Calculated properties

alpha-alumina (R-3c, #167), Al_i, charge state +3, S6 symmetry
functional: r2SCAN meta-GGA
average distance between the defect Al atom and 6 neighboring O atoms: 1.857 Å
net integrated spin magnetization: 0 μB